Simulation summary

| formula | space group | system | theory | remark | result | lab value |
|---|---|---|---|---|---|---|
| C (carbon) | Fd-3m | Ge–H complex (Ge_C–H_i), net spin 0 μB at charge +1 and 1 μB at charge 0 | DD-r²SCAN | it has rearranged away from the named sites; the pair isn't bound at some charges | transition level above valence band (+1/0) 1.45 eV; transition level below conduction band (+1/0) 4.14 eV | - |
| ordered inverse spinel dizinc stannate | P4122 | Au at an interstitial site | HSE06 | a lower state may be missing; the guest may have taken a host atom's site; spin-orbit coupling matters here, and is left out; less sure for a partly filled d or f shell; a charge may not be stable; an unsure finite-size correction; the carriers may be the host's own; the host's gap may be too narrow; this method missed its lab check | transition level above valence band (+5/+4) 0.26 eV; transition level below conduction band (+5/+4) 3.05 eV | - |
| diamond cubic elemental silicon | - | C–Zn complex (C_Si–Zn_Si), in its lowest form at each charge | HSE06 | the spin is unsure | transition level above valence band (0/-1) 0.35 eV; pressure coefficient of the transition level's height above the valence band (0/-1) -7 meV/GPa; pressure coefficient of the transition level's depth below the conduction band (0/-1) -10 meV/GPa | - |
| monoclinic zirconium oxide | P21/c | Ba incorporated on the Zr sublattice | r²SCAN with HSE06 band edges | the host's gap may be too narrow; the carriers probably lie mostly on the host's atoms | transition level above valence band (+2/+1) 0.96 eV; transition level below conduction band (+2/+1) 4.24 eV | - |
| Co atom inserted into amorphous ZnSnO3 | - | mean over cells' lowest sites | HSE06 on r²SCAN geometries | not checked against measurements; a learned potential made the glass; charge or spin leaves the guest in some cells; an electronic state is unsure; this method may prefer other sites | transition level above valence band (+3/+2) 1.18 eV | - |
| W-site Pt in free-standing 2H-WSe2 single layer | - | - | rev-vdW-DF2 | such values missed their lab check | transition level above valence band (+1/0) 0.11 eV; transition level above valence band (0/-1) 1.09 eV; transition level below conduction band (0/-1) 0.51 eV | - |
| HfSiO4 (hafnium(IV) silicate) | I41/amd | F–P complex (F_O–P_Si), in its lowest form at each charge | DD-r²SCAN | not checked against measurements | transition level above valence band (0/-4) 7.14 eV; pressure coefficient of the transition level's height above the valence band (0/-4) 23 meV/GPa; pressure coefficient of the transition level's depth below the conduction band (0/-4) 2 meV/GPa | - |
| InAl3As4 | P-43m | Ir incorporated on the Al sublattice, an ordered alloy | G0W0@r²SCAN + r²SCAN relaxation energies | spin-orbit coupling matters here, and is left out; less sure for a partly filled d or f shell; not converged with the cell's size; not checked against measurements | transition level above valence band (0/-1) 1.59 eV | - |
| w-aluminium nitride | - | Be–vacancy complex (Be_Al–Va_N), in its lowest form at each charge | HSE06 | not checked against measurements | transition level above valence band (+1/0) 1.68 eV; pressure coefficient of the transition level's height above the valence band (+1/0) -24 meV/GPa; pressure coefficient of the transition level's depth below the conduction band (+1/0) 68 meV/GPa | - |
| Mn atom inserted into amorphous Al2O3 | - | mean over cells' lowest sites | DD-PBE0 on r²SCAN geometries | not checked against measurements; a learned potential made the glass | transition level above valence band (+3/+2) 1.90 eV | - |
| YAl3N4 | Cm | Pb incorporated on the Al sublattice, an ordered alloy, on the 2a site with 4 N neighbours at a mean 1.96 Å | G0W0@r²SCAN + r²SCAN relaxation energies | spin-orbit coupling matters here, and is left out; a charge may not be stable; the host's gap may be too narrow; not converged with the cell's size; not checked against measurements | transition level above valence band (+1/0) 2.02 eV; transition level above valence band (0/-1) 1.99 eV; transition level above valence band (-1/-2) 3.77 eV | - |
| β-Si3N4 | P63/m | Hf on Si's site next to interstitial O, net spin 0 μB at charge 0 and 1 μB at charge -1 | DD-r²SCAN | one charge is never the lowest (negative U) | transition level above valence band (0/-1) 3.09 eV; transition level below conduction band (0/-1) 3.86 eV | - |
| zinc blende SiGe | F-43m | Tc incorporated on the Si sublattice, an ordered alloy, in its lowest form at each charge | r2SCAN | not checked against measurements | transition level above valence band (0/-1) 0.21 eV; pressure coefficient of the transition level's height above the valence band (0/-1) -6 meV/GPa; pressure coefficient of the transition level's depth below the conduction band (0/-1) -11 meV/GPa | - |
| cubic strontium titanium oxide | Pm-3m | W at an interstitial site | r²SCAN with HSE06 band edges | a lower state may be missing; spin-orbit coupling matters here, and is left out; less sure for a partly filled d or f shell; a charge may not be stable; the host's gap is unsure | transition level above valence band (+5/+4) 2.71 eV; transition level below conduction band (+5/+4) 0.62 eV; transition level above valence band (+4/+3) 2.80 eV; transition level below conduction band (+4/+3) 0.54 eV | - |
| cubic gallium monophosphide | - | Sn incorporated on the P sublattice, net spin 2 μB at charge +1 and 1 μB at charge 0 | HISS | the spin is unsure; this method missed its lab check | transition level above valence band (+1/0) 0.32 eV; transition level below conduction band (+1/0) 2.22 eV | GaP (F-43m): defect level below the conduction band 65.5 meV (for Sn, donor), defect level below the conduction band 69 meV (for Sn, donor) |
| beta-carborundum | - | vanadium incorporated on the Si sublattice, in its lowest form at each charge | HSE06 | not checked against measurements | transition level above valence band (+1/0) 1.18 eV; pressure coefficient of the transition level's height above the valence band (+1/0) 12 meV/GPa; pressure coefficient of the transition level's depth below the conduction band (+1/0) -15 meV/GPa | - |
| luzonite Ga3AlAs4 | - | Cl at an interstitial site, an ordered alloy | G0W0@r²SCAN + r²SCAN relaxation energies | a lower state may be missing; not converged with the cell's size; not checked against measurements | transition level above valence band (+1/-1) 1.05 eV | - |
| rhombohedral bismuth triselenide | - | Br incorporated on the Se sublattice, on the 6c site with 3 Bi neighbours at a mean 2.85 Å | r²SCAN+rVV10 with HSE06 band edges + a hydrogenic model with r²SCAN's band mass | spin-orbit coupling matters here, and is left out; this method missed its lab check | transition level above valence band (+1/0) 0.81 eV; transition level below conduction band (+1/0) 0.00 eV | - |
| interstitial La in borosilicate glass at 4 B : 15 Si | - | mean over cells' lowest sites | PBEsol on r²SCAN geometries | not checked against measurements; the glass is a bond-switching model | transition level above valence band (+3/+1) 1.85 eV; transition level above valence band (+1/0) 4.37 eV | - |
| magnesium aluminium oxide spinel | - | Zr incorporated on the Mg sublattice | r²SCAN with HSE06 band edges | less sure for a partly filled d or f shell; the host's gap may be too narrow | transition level above valence band (+2/+1) 5.35 eV; transition level below conduction band (+2/+1) 1.83 eV; transition level above valence band (+1/0) 6.53 eV; transition level below conduction band (+1/0) 0.65 eV | - |
| 2H-MoSe2 | P63/mmc | Li on Mo's site | DD-RSH-CAM | - | transition level above valence band (0/-1) 0.26 eV; transition level below conduction band (0/-1) 1.12 eV; transition level above valence band (-1/-2) 0.83 eV; transition level below conduction band (-1/-2) 0.55 eV | - |
| interstitial oxygen in amorphous indium gallium oxide (In:Ga = 1:5) | - | at a site where it rests at charge 0 as a peroxide ion, with O bonded to Ga at 1.86 Å, Ga at 2.35 Å, and O bonded to Ga at 2.04 Å, Ga at 2.19 Å, In at 2.32 Å | r2SCAN | a learned potential made the glass; not checked against measurements, and a related check on crystals missed; one site in one model; includes a lasting rearrangement of the glass | transition level above valence band (0/-2) 0.99 eV | - |
| InAlP2 | P-4m2 | Ge incorporated on the P sublattice | DD-RSH-CAM | this method missed its lab check | transition level above valence band (+1/0) 0.36 eV; transition level below conduction band (+1/0) 2.01 eV; transition level above valence band (0/-1) 0.77 eV; transition level below conduction band (0/-1) 1.61 eV | - |
| Ta on Hf's site beside a vacancy of S in free-standing monolayer 1T-HfS2 | - | - | HSE06 | depends on the cell's size; the carrier is lower when delocalised; such values missed their lab check | transition level above valence band (0/-1) 2.46 eV; transition level below conduction band (0/-1) -0.27 eV; transition level relative to the vacuum level (0/-1) -4.60 eV; transition level above valence band (-1/-2) 2.82 eV; transition level below conduction band (-1/-2) -0.63 eV; transition level relative to the vacuum level (-1/-2) -4.24 eV | - |
| isolated Ni adatom on an unsupported 1T-PtS2 monolayer | - | - | r²SCAN+rVV10 | at one charge the adatom has sunk in, nearly as a split interstitial; the same atoms are lower as another defect; such values missed their lab check | transition level above valence band (0/-1) 1.88 eV; transition level below conduction band (0/-1) 0.18 eV; transition level relative to the vacuum level (0/-1) -4.80 eV | - |
| Al7BN8 | Cm | Mn incorporated on the B sublattice, an ordered alloy | DD-RSH-CAM | less sure for a partly filled d or f shell; a charge may not be stable; this method missed its lab check | transition level above valence band (+2/+1) 0.25 eV; transition level below conduction band (+2/+1) 5.65 eV | - |
| rock salt lead sulphide | - | Cr at an interstitial site | DD-RSH-CAM | a lower state may be missing; spin-orbit coupling matters here, and is left out; less sure for a partly filled d or f shell; this method missed its lab check | transition level above valence band (+2/+1) 0.44 eV; transition level below conduction band (+2/+1) 0.15 eV | - |
| Cu2O | Pn-3m | N on O's site next to N on O's site, in its lowest form at each charge | DD-r²SCAN | the spin is unsure; not checked against measurements | transition level above valence band (+1/0) 0.11 eV; pressure coefficient of the transition level's height above the valence band (+1/0) -1 meV/GPa; pressure coefficient of the transition level's depth below the conduction band (+1/0) 21 meV/GPa | - |
| Nb on Sn's site in free-standing monolayer 1T-SnS2 | - | - | r²SCAN+rVV10 + SOC | such values missed their lab check | transition level above valence band (+1/0) 0.92 eV; transition level below conduction band (+1/0) 1.03 eV; transition level relative to the vacuum level (+1/0) -6.19 eV; transition level above valence band (0/-1) 1.67 eV; transition level below conduction band (0/-1) 0.29 eV; transition level relative to the vacuum level (0/-1) -5.44 eV | - |
| LiNbO3-type lithium metatantalate | - | Ni incorporated on the Li sublattice | DD-RSH-CAM | less sure for a partly filled d or f shell; this method missed its lab check | transition level above valence band (+3/+2) 1.01 eV; transition level below conduction band (+3/+2) 5.54 eV; transition level above valence band (+2/+1) 1.61 eV; transition level below conduction band (+2/+1) 4.93 eV | - |
| α-quartz silicon(IV) oxide | - | Tc incorporated on the Si sublattice, net spin 1 μB at charge +2 and 2 μB at charge +1 | HSE06 | - | transition level above valence band (+2/+1) 0.68 eV; transition level below conduction band (+2/+1) 7.14 eV | - |
| c-boron monoarsenide | - | Nb incorporated on the B sublattice | G0W0@r²SCAN + r²SCAN relaxation energies | less sure for a partly filled d or f shell; not converged with the cell's size; not checked against measurements | transition level above valence band (+1/0) 0.96 eV; transition level above valence band (0/-1) 1.26 eV | - |